We ran rev-vdW-DF2 on the step in which adsorbed MoO2Br2 and adsorbed B react to give adsorbed MoO2Br and adsorbed BBr on Mo(110) and found that its d(Mo–Br) at the transition state for the bond being cleaved is 3.27 Å, its forming Br-B bond distance at the TS is 2.55 Å, its ν_imag of the transition state (magnitude, slab frozen) is 61 cm^-1, its net charge on the adsorbate at the saddle point (Bader partitioning) is -2.87 e and its ΔE_ZPE‡ for the forward reaction is -0.02 eV.
When the reaction MoO2Br2* → MoO2Br* + Br* on Si-terminated hexagonal MoSi2(10-11) is calculated with rev-vdW-DF2, the d(Mo–Br) at the transition state for the bond being cleaved is 3.50 Å, the ν_imag of the transition state (magnitude, slab frozen) is 18 cm^-1, the net charge on the adsorbate at the saddle point (Bader partitioning) is -2.24 e and the ΔE_ZPE‡ for the forward reaction is -0.01 eV.